DFT results

At the mBEEF level, Sc4Sb2PTe (space group P4/mmm, tetragonal) shows a volume per atom of 23.8 Å3/atom.